DFT results

compound, case, theory, remark, vertical level above valence band of Si0.5Ge0.5 (charge +1 to 0) [eV], relaxation energy after the vertical transition (charge +1 to 0) [eV], mass-weighted displacement ΔQ between the charge states (+1/0) [amu^½ Å]
Si vacancy near the SiO2 interface with fully relaxed (001)-oriented Si0.5Ge0.5, "1.8 Å into the Si0.5Ge0.5 from interface 2, at a site bonded to 1 Ge + 1 O + 2 Si", HSE06, one site in one model; the defect moves or rebonds away from this site; includes a wider rearrangement of the stack; not converged with the cell's size; this method missed its lab check; includes rebonding, 0.56, 0.53, 17.9